- dissociative electron attachment to gas-phase PtF5 yielding F⁻ and PtF4: CCSD(T)//ωB97X-D3(BJ) (remark: not checked against measurements) thermochemical threshold at 0 K -2.03 eV
- the gas-phase dissociative electron attachment e⁻ + WF4(OH) → WF4 + OH⁻: CCSD(T)//ωB97X-D3(BJ) (remark: not checked against measurements) thermochemical threshold at 0 K 2.12 eV
- gas-phase dissociative ionization e⁻ + Co(NH2)(cod) → Co(NH2) + cod⁺ + 2 e⁻, cod: 1,5-cyclooctadiene: ωB97M-V//ωB97X-D3(BJ) (remark: not checked against measurements; spin-contaminated) thermochemical threshold at 0 K 10.38 eV
- gas-phase dissociative ionization e⁻ + BCl2(iPr-amd) → BCl(iPr-amd) + Cl⁺ + 2 e⁻, iPr-amd: N,N'-diisopropylacetamidinato: PBE0-D3(BJ)//ωB97X-D3(BJ) (remark: not checked against measurements) thermochemical threshold at 0 K 17.38 eV
- gas-phase dissociative ionization e⁻ + LaCl3(PMe3) → LaCl2(PMe3) + Cl⁺ + 2 e⁻: r2SCAN-D4//ωB97X-D3(BJ) (remark: not checked against measurements) thermochemical threshold at 0 K 18.56 eV
- gas-phase dissociative ionization e⁻ + Mg(SiMe3)Cl → MgCl + SiMe3⁺ + 2 e⁻: PBE0-D3(BJ)//ωB97X-D3(BJ) (remark: not checked against measurements) thermochemical threshold at 0 K 8.55 eV
- gas-phase dissociative ionization e⁻ + AsMe2(SiMe3) → AsMe(SiMe3) + CH3⁺ + 2 e⁻: r2SCAN-D4//ωB97X-D3(BJ) (remark: not checked against measurements) thermochemical threshold at 0 K 12.60 eV
- gas-phase dissociative electron attachment e⁻ + AlMe(dmae) → Al(dmae) + CH3⁻, dmae: 2-dimethylaminoethoxo: CCSD(T)//ωB97X-D3(BJ) (remark: not checked against measurements) thermochemical threshold at 0 K 1.76 eV
- the gas-phase dissociative ionization e⁻ + Te(NEtMe)2 → Te(NEtMe)⁺ + NEtMe + 2 e⁻: B2GP-PLYP-D3(BJ)//ωB97X-D3(BJ) (remark: not checked against measurements; a ground state's spin is unsure) thermochemical threshold at 0 K 9.03 eV
- gas-phase ion-pair dissociation e⁻ + ReOF4 → ReOF3⁺ + F⁻ + e⁻: CCSD(T)//ωB97X-D3(BJ) (remark: not checked against measurements; some of this molecule's thresholds have a large triples correction) thermochemical threshold at 0 K 11.02 eV
- gas-phase ion-pair formation e⁻ + Nb(NMe2) → Nb⁻ + NMe2⁺ (rearranged) + e⁻: B2GP-PLYP-D3(BJ)//ωB97X-D3(BJ) (remark: not checked against measurements; an atom's spin-orbit lowering may be too small) thermochemical threshold at 0 K 8.63 eV